First-principles data

r²SCAN run on a Si dangling bond (backed by three O) with B in place of the Si near the interface of SiO2 on Si(001), 3.1 Å into the amorphous SiO2 from interface 1 (remark: one site in one model; shallow levels aren't counted) finished: most stable charge state over the full Si bandgap = 0.00 e